{"formula": "FePtCu2", "sg": "Pmm2", "xc": "r2SCAN with spin–orbit coupling", "orbital moments (spins along c, Fe) [μB]": 0.061, "orbital moments (spins along c, Pt) [μB]": 0.058, "orbital moments (spins along a, Fe) [μB]": 0.055}
{"formula": "bilayer with Bi2Te2S on top of In2Se3-tet", "xc": "r2SCAN+rVV10 with HSE06 band edges", "remark": "this method failed a lab check: barrier for holes", "hole barrier from the lower sheet into the upper [eV]": 0.136}
{"formula": "Y2Cu3Au", "sg": "Fmmm", "case": "197Au Mössbauer spectrum", "xc": "r²SCAN", "quadrupole splitting (Au) [mm/s]": 3.50, "field gradient Vzz (Au) [×10²¹ V/m²]": 32.9, "field gradient's asymmetry (Au)": 0.05}
{"formula": "CaCoO(AsO4)", "sg": "P212121", "xc": "r2SCAN+U", "electrons per atom (filled shells, O 2p)": 5.1, "band centre from the valence band top (filled shells, O 2p) [eV]": -2.93}
{"formula": "CsK4AuBi2", "sg": "P63/mmc", "case": "197Au Mössbauer spectrum", "xc": "r2SCAN+rVV10", "quadrupole splitting (Au) [mm/s]": -4.95, "field gradient Vzz (Au) [×10²¹ V/m²]": -46.6, "field gradient's asymmetry (Au)": 0.00}
{"formula": "Sr2HgO2I2", "sg": "C2/m", "xc": "r2SCAN+rVV10", "quadrupole coupling size (Hg) [MHz]": 607, "highest NQR line (Hg) [MHz]": 305}
{"formula": "CoPdAu", "sg": "P4/nmm", "xc": "r2SCAN with spin–orbit coupling", "magnetic anisotropy constant [MJ/m³]": 1.46, "magnetic anisotropy energy [meV per magnetic atom]": 0.40, "magnetic anisotropy field [T]": 6.3, "magnetic hardness parameter": 2.33, "bound on the energy product [kJ/m³]": 67}
{"formula": "Ti2AuSi2", "sg": "P4/mbm", "case": "197Au Mössbauer spectrum", "xc": "r²SCAN", "quadrupole splitting (Au) [mm/s]": -0.46, "field gradient Vzz (Au) [×10²¹ V/m²]": -4.36, "field gradient's asymmetry (Au)": 0.00}